Computed values

## Ag2CdZn3Ga2S8 [P1], Cu substituting for Zn (site 3 of 3), 1 in 6
r2SCAN results
calculated widest gap near the Fermi level: 1.624 eV
calculated gap between filled and empty levels: 0.000 eV

## La$_2$PdNi$_3$Ga$_4$ [P$\bar{4}$m2, no. 115], neutral vacancy on the Ga sublattice ($\mathrm{V_{Ga}}$) (site 2 of 3), periodic cell with 30 atoms
SOGGA11 results
density of states within about 0.4 eV of the Fermi level: 0.802 states/eV per atom

## Mg$_3$Y$_2$Au$_4$(10$\bar{1}$0) surface [P$\bar{3}$m1, no. 164], 8.2 Å thick film
r2SCAN results
remark: doubtful: the cells may differ in a second way, such as a distortion that only some of them made, so their differences needn't come from the stated change
surface energy: 1.07 J/m2

## rock-salt SrS [Fm-3m]
r2SCAN results
shear modulus (Hill average): 35.13 GPa
Young's modulus (Hill average): 86.15 GPa
elastic constant C11: 119.2 GPa
elastic constant C12: 19.02 GPa
elastic constant C44: 27.62 GPa
highest zone-centre vibration of the computed cell: 221.4 cm⁻¹